H loss from cyclo[C(CH₂CH₃)CH₂CH₂CH₂CHCH]* to the surface, giving cyclo[C(CH₂CH₃)CH₂CH₂CHCHCH]* + H*, on Mo(110) was studied in harmonic transition-state theory on r2SCAN+rVV10//rev-vdW-DF2 (remark: the same calculation in rev-vdW-DF2 missed its lab check on barriers), where its log10 of the forward rate constant in s⁻¹ (200 °C) equals 11.5, its log10 of the forward rate constant in s⁻¹ (300 °C) equals 11.9, its log10 of the forward rate constant in s⁻¹ (400 °C) equals 12.2 and its log10 of the backward rate constant in s⁻¹ (300 °C, per site at unit coverages) equals 4.4.
Within ωB97M-V//PBE0-D3(BJ), the gas-phase reaction GeH3Et → GeH2 + C2H6 (remark: this method missed its lab check) is found to have an activation enthalpy at 298 K (one step) of 249.0 kJ/mol, a Gibbs energy of activation at 298 K and 1 bar (one step) of 246 kJ/mol, a Gibbs energy of activation at 500 K and 1 bar (one step) of 244 kJ/mol and a Gibbs energy of activation at 700 K and 1 bar (one step) of 243 kJ/mol.
the decomposition of adsorbed C₆H₆ to an adsorbed CCHCHCHCHCH ring and an adsorbed hydrogen atom on Rh(211) was studied in harmonic transition-state theory on r2SCAN+rVV10//rev-vdW-DF2 (remark: the same calculation in rev-vdW-DF2 missed its lab check on barriers; the slab's lower magnetic state isn't used), where its log10 of the forward rate constant in s⁻¹ (200 °C) equals 6.8, its log10 of the forward rate constant in s⁻¹ (300 °C) equals 7.9, its log10 of the forward rate constant in s⁻¹ (400 °C) equals 8.8, its log10 of the backward rate constant in s⁻¹ (300 °C, per site at unit coverages) equals 6.7 and its log10 of the reaction probability per collision from the gas (300 °C) equals 0.0.
An O atom (bonded to 2 Ga and 1 Zn; 2.70 Å from the defect) at an O vacancy (charge 0; the missing O was bonded to 1 In, 1 Ga and 2 Zn; nearest metals Ga at 1.7 Å, In at 1.9 Å, Zn at 2.4 Å, Zn at 2.9 Å and Zn at 2.9 Å) in non-crystalline In–Ga–Zn oxide with [In]:[Ga]:[Zn] = 3:1:2 was studied in LAK on r2SCAN geometries (remark: such values missed their lab check; a learned potential made the glass; includes a lasting rearrangement of the glass), where its quadrupole coupling C_Q of ¹⁷O equals 3.99 MHz.
Within optB88-vdW//r2SCAN+rVV10, the reaction MoOF4 → MoOF3* + F* at a full inhibitor layer of (dimethylamino)trimethylsilane (bound by SiMe3(NMe2) + H* → SiC3H9* + C2H7N; 2.8 per nm²) on amorphous SiO2 with 4.1 OH per nm² (1.45 nm² cell) (remark: not checked against measurements; an unconfirmed saddle; one patch of a glass that a learned potential made; the slab has a lower form) is found to have a transition-state energy (relative to the separated reactants) of 0.58 eV, an activation barrier (from the adsorbed state) of 1.16 eV and a shift of the transition-state energy by the inhibitor (inhibited less uninhibited surface, each at its best site) of 0.81 eV.
Within r²SCAN, an O atom (bonded to 1 In, 1 Ga and 2 Zn; 2.26 Å from the defect) at an O vacancy (charge 0; the missing O was bonded to 1 Ga and 3 Zn; nearest metals Zn at 2.1 Å, Zn at 2.1 Å, Zn at 2.5 Å, Ga at 2.6 Å and Ga at 3.1 Å) in non-crystalline In–Ga–Zn oxide with [In]:[Ga]:[Zn] = 1:3:6 (remark: such values missed their lab check; a learned potential made the glass; the sign means little, as η is near 1) is found to have a quadrupole coupling C_Q of ¹⁷O of -0.53 MHz and a field-gradient asymmetry η of 0.99.
Ru(C2H5)Cp(CO)2 adsorbed on Ru(10-15) precovered with 8.9 NH per nm² (1.69 nm² of surface per periodic cell) was studied in rev-vdW-DF2, where its shortest bond from adsorbate Ru to surface Ru equals 2.76 Å, its shortest bond from adsorbate C to surface Ru equals 2.08 Å, its shortest bond from adsorbate O to surface Ru equals 2.23 Å, its longest Ru-C bond length within the adsorbate equals 2.35 Å, its longest C-C bond length within the adsorbate equals 1.52 Å and its longest C-O bond length within the adsorbate equals 1.26 Å.
the gas-phase ion-pair formation e⁻ + TiCpMe → TiMe⁺ + Cp⁻ + e⁻ was studied in B2GP-PLYP-D3(BJ)//ωB97X-D3(BJ) (remark: not checked against measurements), where its thermochemical threshold energy at 0 K equals 8.93 eV.
Within HSE06 on r2SCAN geometries, a Zn atom (bonded to 4 O; 3.73 Å from the defect) at an O vacancy holding one H (charge +1; as H on metal; the missing O was bonded to 4 Zn; nearest metals Zn at 1.7 Å, Zn at 2.1 Å, Zn at 2.8 Å, Zn at 3.2 Å and Zn at 3.6 Å) in amorphous Ga-Zn mixed oxide with a molar Ga-to-Zn ratio of 1:5 (remark: such values missed their lab check; a learned potential made the glass; includes a lasting rearrangement of the glass) is found to have a quadrupole coupling C_Q of ⁶⁷Zn of 21.7 MHz.
Ir(s) growth from the gas-phase reactants IrH(CO)₄ + 4 H₂O with 4 CO₂ and 9/2 H₂ as gaseous by-products was studied in rev-vdW-DF2 (remark: this method missed its lab check, putting depositions too far uphill), where its electronic reaction energy equals -0.48 eV, its reaction free energy with each gas at 1 bar (200 °C) equals -2.64 eV, its reaction free energy with each gas at 1 bar (300 °C) equals -2.95 eV and its reaction free energy with each gas at 1 bar (400 °C) equals -3.27 eV.
the silyl-transfer reaction TiF₄ + Si₂H₆ → Ti(SiH₃)F₃ + SiH₃F in the gas phase was studied in r2SCAN-D4//ωB97X-D3(BJ) (remark: not checked against measurements), where its reaction enthalpy at 298 K equals 81.3 kJ/mol.
An In atom (bonded to 6 O; to 5 O without the defect; 2.32 Å from the defect) at an O vacancy (charge +2; the missing O was bonded to 4 In; nearest metals In at 2.1 Å, In at 2.2 Å, In at 2.3 Å, In at 2.3 Å and In at 3.4 Å) in amorphous In-Zn mixed oxide with a molar In-to-Zn ratio of 5:1 was studied in LAK on r2SCAN geometries (remark: such values missed their lab check, which had only other elements; a learned potential made the glass; includes a lasting rearrangement of the glass), where its quadrupole coupling C_Q of ¹¹⁵In equals 277 MHz.
the gas-phase electron-impact dissociative ionization e + GaH₂(PH₃) → GaH₂⁺ + PH₃ + 2e was studied in r2SCAN-D4//ωB97X-D3(BJ) (remark: not checked against measurements), where its thermochemical threshold energy at 0 K equals 7.76 eV.
Within r2SCAN+rVV10, Pca2_1 HfO₂:(La,Sc) with 6.25% La and 6.25% Sc on the cation sublattice and 3.12% charge-compensating V_O on the O sublattice (zero external stress, one Hf₂₈La₂Sc₂O₆₂ SQS supercell, one domain, index 1 for the long axis and 3 for the polar axis, pointing along P relative to fluorite) (remark: not checked against measurements) is found to have a piezoelectric constant d33 of -2.6 pm/V, a piezoelectric constant d31 of -1.7 pm/V, a piezoelectric constant d32 of -3.1 pm/V, a piezoelectric constant d15 of -2.4 pm/V, a piezoelectric constant d24 of 5.6 pm/V and a piezoelectric constant d33,f of a clamped film (along c) of -4.07 pm/V.
The point defect Se_O in ZnGaInO₄ (P2/m) (Ga and Zn ordered in rows, charge +4, on the O site with 1 Ga at 1.94 Å and 3 In at 2.21 to 2.23 Å, atom: Se with 2 O at 1.78 to 1.85 Å, 3 In at 2.52 to 3.09 Å, 1 Ga at 2.77 Å and 1 Zn at 2.83 Å, part of the defect) was studied in PBEsol ΔSCF on r2SCAN geometries (remark: such values missed their lab check, which had only other elements), where its core-level Se 3d binding-energy shift (relative to Se on O's site at charge 0) equals 4.27 eV.
aqueous [Ru(C2H3N)(H2O)5]³⁺ (octahedral, doublet, ligand bound by 1 N; ligand, in any protonation state: acetonitrile) was studied in ωB97M-V/SMD//B3LYP-D4 with no outer waters, where its Wiberg bond order from Ru to the ligand's N equals 0.47, its lowest Wiberg bond order from Ru to water equals 0.31 and its highest Wiberg bond order from Ru to water equals 0.42.
one Rh atom on free-standing graphene with a six-atom hole (one ring) whose 6 rim atoms each carry one H was studied in r2SCAN+rVV10 (remark: not checked against measurements), where its barrier to pass through the sheet from where it lands equals 0.82 eV.
Within ωB97M-V//ωB97X-D3(BJ), F-atom loss on electron ionization of gaseous CF₃CHFCHF₂ (products: CF₃CHFCHF⁺ + F + 2 e⁻) (parent molecule: 1,1,1,2,3,3-hexafluoropropane) is found to have a thermochemical threshold energy at 0 K of 13.90 eV.
substitutional Co at the Al site of the Σ5 (310)[001] symmetric tilt grain boundary in CsCl-type RuAl (1 solute atom per 0.84 nm²) was studied in r²SCAN (remark: not checked against measurements; the host has moments that may be an artifact), where its Rice-Wang change in the work of separation per solute atom (negative if embrittling) (solute at its most stable site on either fracture surface) equals 0.24 eV, its change in the work of separation per area (solute at its most stable site on either fracture surface) equals 0.05 J/m² and its free-surface segregation energy from a substitutional site in bulk RuAl (negative if bound) (solute at its most stable site on either fracture surface) equals 0.00 eV.
a free-standing (110) film of 5 cation layers cut from zinc blende (F-43m) AlN (indexed on a 4.4 × 4.4 × 4.4 Å cell, bare) was studied in r2SCAN+rVV10 (remark: not checked against measurements), where its mean bond length of N bound to 3 cations (at the surface) equals 1.81 Å and its mean Bader charge of N bound to 3 cations (at the surface) equals -2.34 e.
Within HSE06-D3(BJ)//r2SCAN+rVV10, the reaction N-[C2H6ClSi]* + HfCl4 → N-HfCl3* + [C2H6ClSi]Cl at a full inhibitor layer of dichlorodimethylsilane (bound by SiMe2Cl2 + H* → SiC2H6Cl* + HCl; 2.6 per nm²), less one molecule per cell, on amorphous Si3N4 with 4.3 NH2 and 4.3 NH per nm² (1.16 nm² cell) (remark: not checked against measurements; an unconfirmed saddle; its edge-sharing tetrahedra may be unusually reactive; one patch of a glass that a learned potential made; the slab has a lower form) is found to have a transition-state energy (relative to the separated reactants) of 1.57 eV and an activation barrier (from the adsorbed state) of 3.50 eV.
the gas-phase dissociative electron attachment e⁻ + CH2FCH=CH2 → allyl + F⁻ (parent molecule: 3-fluoropropene, allyl: allyl radical) was studied in B2GP-PLYP-D3(BJ)//ωB97X-D3(BJ) (remark: not checked against measurements), where its thermochemical threshold energy at 0 K equals 0.73 eV.
Within r2SCAN+rVV10, N₂H₄ on hydroxylated anatase TiO₂(001) with 4.7 terminal OH per nm² (associative (non-dissociative) adsorption at 0.78 nm⁻²) (remark: not checked against measurements; the real surface's reconstruction is left out) is found to have an adsorption energy (negative if bound) of -1.17 eV.
Within HSE06 on r2SCAN+rVV10 geometries, a free-standing (101) film of 2 cation layers cut from tetragonal (P42/nmc) HfO2 (indexed on a 3.6 × 3.6 × 5.2 Å cell, with 4 H2O taken up on each face per 45 Å² cell) (remark: not checked against measurements) is found to have an energy of the crystal that it was cut from relative to the bulk monoclinic (P21/c) phase of 154.7 meV per cation.